First-principles data

VSc₂N₃, (10-10) film, ≈8-Å-thick layer, film plane {211} in the underlying cubic frame, outermost Sc exchanged for Lu
functional: PBE
net spin moment: 0.06 μB per atom

Al, (0001) film, roughly 7 angstroms thick
functional: BLYP
theoretical energy band gap: 0.00 eV

AlBN₂ (P3m1, no. 156)
functional: PBEsol
volume per atom: 8.2 Å³ per atom

TiAl2 (I41/amd)
functional: LDA
formation energy: -0.46 eV/atom